Calculated properties

Sb4SSe3Te2 [R3m, No. 160] | r²SCAN+D3(BJ) | electron effective mass 0.16 m_e
Mg2C3 [Pnnm], -2% biaxial strain in the (001) plane | LMBJ | electron effective mass 0.52 m_e
calcium stannate [P4/mbm, No. 127] | DFT (LDA) | electron effective mass 0.30 m_e
KCdCO3H [P-6m2, No. 187], keeping the KCdCO3F lattice | SCAN | electron effective mass 0.36 m_e
alpha-quartz germanium dioxide, uniaxial strain ∥ [1-100]: +1.5%, transverse dimensions constant | DFT (r2SCAN) | electron effective mass 0.41 m_e
GaVO4 [P2/c] | DFT (r2SCAN) | electron effective mass 1.72 m_e
cinnabar (HgS) [P3221], at 2 GPa | PBEsol+D3(BJ) | electron effective mass 0.68 m_e [measured: HgS (β, F-43m) at ambient pressure: electron mass = 0.028 m_e]
CsBiSSe [R3m], +1.6% biaxial strain in the (0001) plane | TASK | electron effective mass 0.28 m_e
CsAuHgO2 [Cmme, No. 67] | MGGAC | electron effective mass 1.25 m_e
C4H9Cl2F3O3PTeSb [P21/c] | rVV10 | electron effective mass 1.40 m_e
K2SI3Br3 [Fmm2, No. 42] | SCAN | electron effective mass 0.25 m_e
C10H6O6 [C2/c, No. 15] | DFT (LDA) | electron effective mass 3.65 m_e
MgCdZn2S4 [R3m, No. 160], biaxial ε∥ = +0.75%, (0001) plane | DFT (r2SCAN) | electron effective mass 0.20 m_e
Mg2Al2O5 [P63/mmc] | TASK | electron effective mass 0.41 m_e
lanthanum zirconate [P21, No. 4] | DFT (PBEsol) | electron effective mass 2.14 m_e
LuSbO4 [I41/a, No. 88] | r²SCAN+D3(BJ) | electron effective mass 0.37 m_e
AuAlGeSe4 [I-4] | DFT (LDA) | electron effective mass 0.11 m_e
Rb2AgP [Cmcm] | DFT (r2SCAN) | electron effective mass 0.43 m_e
MgCdHg2Se4 [P-1], +2.4% biaxial strain in the (010) plane | DFT (r2SCAN) | electron effective mass 0.32 m_e
Sr2MoCdO6 [Fm-3m] | DFT (r2SCAN) | electron effective mass 2.10 m_e
Na6AsPS8 [Pm, No. 6], -2% [001] uniaxial strain | r²SCAN+rVV10 (remark: doubtful) | electron effective mass 2.01 m_e
C4H11NO2S [Pmn21, No. 31], +1.12% [100]/[001] shear strain | r²SCAN+D3(BJ) | electron effective mass 0.99 m_e
BaCuPSe4 [I-4] | TASK | electron effective mass 2.00 m_e
carbon disulfide [R-3c, No. 167], P = 1 GPa | r²SCAN+D3(BJ) | electron effective mass 1.80 m_e